DFT results

* Rb2TeS2 in Cmc21, +3% biaxial strain in the (001) plane, other dimensions held: DFT (PBEsol) (remark: doubtful) direction-averaged optical dielectric constant 6.055, n∞ (orientational average) 2.461
* K2NaVO8 in I-42m, No. 121: r2SCAN meta-GGA direction-averaged optical dielectric constant 2.864, n∞ (orientational average) 1.692
* InAl4P3As2 in R3m, No. 160, at 3 GPa: r2SCAN+D3(BJ) direction-averaged optical dielectric constant 7.988, n∞ (orientational average) 2.826, birefringence (ne − no) 0.023
* KRbMg3GeP4 in P2, No. 3: r2SCAN meta-GGA direction-averaged optical dielectric constant 5.887, n∞ (orientational average) 2.426
* La2SeSHF in P-6m2, No. 187, 2 + 2 superlattice: DFT (PBEsol) direction-averaged optical dielectric constant 7.106, n∞ (orientational average) 2.666, birefringence (ne − no) -0.003
* CsSbSTe in R3m, No. 160: PBEsol+D3(BJ) direction-averaged optical dielectric constant 10.89, n∞ (orientational average) 3.301
* Ge2Bi2S5 in P-3m1, No. 164: HLE16 direction-averaged optical dielectric constant 12.56, n∞ (orientational average) 3.544
* Be4Se3O in P-43m, No. 215: DFT-LDA direction-averaged optical dielectric constant 6.196, n∞ (orientational average) 2.489, birefringence (ne − no) 0.000
* ScSF in P4/nmm: r2SCAN meta-GGA (remark: doubtful) direction-averaged optical dielectric constant 7.439, n∞ (orientational average) 2.728
* BeZn3S3Se in R3m, No. 160: r2SCAN+D3(BJ)-ATM direction-averaged optical dielectric constant 5.525, n∞ (orientational average) 2.350, birefringence (ne − no) 0.021
* KNa2VO8 in I-42m: r2SCAN meta-GGA direction-averaged optical dielectric constant 2.920, n∞ (orientational average) 1.709
* K2ThSnSe2S2 in P2/m: DFT (PBEsol) direction-averaged optical dielectric constant 6.378, n∞ (orientational average) 2.526